| Compound | Space group | System | Theory | Result |
|---|---|---|---|---|
| NbS₂Cl₂ | C2/m, monoclinic | at T = 300 K | r2SCAN+rVV10 | lattice thermal conductivity (a) 7.5 W/(m K); lattice thermal conductivity (b) 12 W/(m K); lattice thermal conductivity (c) 1.9 W/(m K) |
| Ga₂SiS | I4̄2d, tetragonal | at T = 600 K | r²SCAN | lattice thermal conductivity 5.8 W/(m K); isotopically pure lattice thermal conductivity 5.9 W/(m K); lattice thermal conductivity in 100 nm grains 3.3 W/(m K); lattice thermal diffusivity 3.1 mm²/s; isochoric heat capacity 1.87 MJ/(m³ K); heat capacity weighted anharmonic linewidth percent of frequency 3.3 |
| Sc₂Te₅O₁₃ | P1̄, triclinic | at T = 600 K | r2SCAN+rVV10 | lattice thermal conductivity (a) 1.7 W/(m K); lattice thermal conductivity (b) 1.3 W/(m K); lattice thermal conductivity (c) 1.2 W/(m K) |
| BaCa₅Te₆ | C2/m, monoclinic | at T = 300 K | r2SCAN+rVV10 | lattice thermal conductivity (a) 4.5 W/(m K); lattice thermal conductivity (b) 4.0 W/(m K); lattice thermal conductivity (c) 4.7 W/(m K) |
| RhAsP | P21/c | at 600 K | r²SCAN | lattice thermal conductivity (a) 16 W/(m K); lattice thermal conductivity (b) 18 W/(m K); lattice thermal conductivity (c) 17 W/(m K) |
| SrGeIrO₆ | P3̄1c, trigonal | at T = 600 K | r²SCAN | lattice thermal conductivity (a) 4.1 W/(m K); lattice thermal conductivity (b) 4.1 W/(m K); lattice thermal conductivity (c) 2.0 W/(m K) |
| La₂Pt₂O₅ | P4₂/m, tetragonal | at T = 300 K | r²SCAN | lattice thermal conductivity 8.5 W/(m K); isotopically pure lattice thermal conductivity 8.6 W/(m K); lattice thermal conductivity in 100 nm grains 5.2 W/(m K); lattice thermal diffusivity 3.6 mm²/s; isochoric heat capacity 2.37 MJ/(m³ K); heat capacity weighted anharmonic linewidth percent of frequency 0.94 |
| La₂CoCrO₆ | R3̄, rhombohedral | at T = 600 K | r2SCAN+U | lattice thermal conductivity 2.1 W/(m K); isotopically pure lattice thermal conductivity 2.1 W/(m K); lattice thermal conductivity in 100 nm grains 2.0 W/(m K); lattice thermal diffusivity 0.62 mm²/s; isochoric heat capacity 3.39 MJ/(m³ K); heat capacity weighted anharmonic linewidth percent of frequency 6.1 |